Simulation summary

* AgF2H (R-3m): LDA effective mass of electrons 0.54 m_e
* Sn2Cd3Se2Te3 (C2/m), -1.5% biaxial strain in the (001) plane: r2SCAN+SOC DOS within ~0.2 eV of E_F 0.099 states/eV per atom